Compound	Space group	Method	Result
NiSc2Zn3	R-3m	r²SCAN	density of states at the Fermi level 0.62 per eV per atom
CHfNNb	R3m	r²SCAN	R(450 nm) 28 %; R(550 nm) 63 %; R(633 nm) 71 %; R(650 nm) 72 %